Computed values

Crystal	Space group	Case	Functional	Remark	Result
Sc₃NiCu₂	Cmmm	(010) surface plane, thickness t = 6.7 Å	r²SCAN+rVV10	-	work function 3.59 eV
AuGaSe₂	I4̄2m	(101) surface plane, thickness t = 15.4 Å	WC	-	electron affinity 4.48 eV
Fr2SiCl6	Fm-3m	Se substituting for Cl, 1 in 24	DFT (r2SCAN)	-	net spin moment of the cell 1 μB; largest spin moment on one atom 0.514 μB
LiMgN	F4̄3m	cadmium incorporated on the lithium sublattice (Cd_Li), 1/16 substitution	TASK	doubtful: the moment doesn't fit the electron count, so bands are partly filled on this k-mesh	net spin moment of the cell 0.704 μB; largest spin moment on one atom 0.067 μB